Calculations on F on N's site next to S on N's site in wurtzite GaN [P63mc] (charge +1, atom: Ga with 2 N at 1.96 Å, 1 S at 2.38 Å, 1 F at 2.41 Å and 1 Ga at 2.49 Å, 2.4 Å from the defect) with r2SCAN yield a ground-state q_Bader(Ga) of 1.03 e and a Bader charge difference Δq of Ga (defective minus pristine crystal) of -0.58 e.

Calculations on Mg_Ga–N_O in beta-Ga2O3 [C2/m, no. 12] (defect charge 0, 3-fold O site (O–Ga 1.84–1.94 Å) and 6-fold Ga site (Ga–O 1.94–2.07 Å)) with r2SCAN yield an average net Bader charge of 2 gallium atoms at a distance of 3.2 Å from the defect centre of 2.00 e and an average net Bader charge of 2 oxygen atoms at a distance of 3.7 Å from the defect centre of -1.31 e.

With r2SCAN, we obtain for Se_As–Si_As in As1 Ga1 (defect charge of 0) a Q_Ga (Bader, single atom at r = 1.5 Å from the defect centre) of 0.51 e, an average net Bader charge of 2 gallium atoms at a distance of 3.1 Å from the defect centre of 0.50 e, an average net Bader charge of 2 gallium atoms at a distance of 3.2 Å from the defect centre of 0.71 e, an average net Bader charge of 2 arsenic atoms at a distance of 3.5 Å from the defect centre of -0.66 e, a Q_Ga (Bader, single atom at r = 4.2 Å from the defect centre) of 0.50 e and a Q_Ga (Bader, single atom at r = 4.3 Å from the defect centre) of 0.72 e.